Simulation summary

Compound; Space group; Case; Functional; Volume in PBE [Å³ per atom]; Formation energy in PBE [eV per atom]
Cs3NiCl5; I4/mcm; compare: mixture; DFT (PBE); 36.62; -1.560